First-principles data

At the r2SCAN+rVV10 level, PbFCl-type CaBrF [P4/nmm] shows an incompressibility of 33 GPa.

According to r2SCAN, orthorhombic TiCrBeB [Pmmn, orthorhombic] has an incompressibility of 155 GPa.

At the r2SCAN level, tetragonal W2OsB2 [P4/mbm, tetragonal] shows an incompressibility of 367 GPa.

At the r2SCAN level, BaNiGe [Pnma] shows an incompressibility of 46 GPa.

According to r2SCAN, ScVGe [I4/mmm] has an incompressibility of 119 GPa.

According to PBE, Mg5Be2B13 [R-3m] has an incompressibility of 153 GPa.

According to r2SCAN+rVV10, tetragonal PaSb2 [P4/nmm, tetragonal] has an incompressibility of 91 GPa.

At the r2SCAN+U level, orthorhombic Fe2TiO5 [Cmcm, orthorhombic] shows an incompressibility of 189 GPa.

At the r2SCAN level, half-Heusler NbFeBi [F-43m] shows an incompressibility of 159 GPa.

At the r2SCAN+rVV10 level, rhombohedral Th3N4 [R-3m, rhombohedral] shows an incompressibility of 159 GPa.

According to r2SCAN+rVV10, monoclinic HgV2O6 [C2/m, monoclinic] has an incompressibility of 91 GPa.

According to r2SCAN, orthorhombic VW2ReB4 [Pmm2, orthorhombic] has an incompressibility of 348 GPa.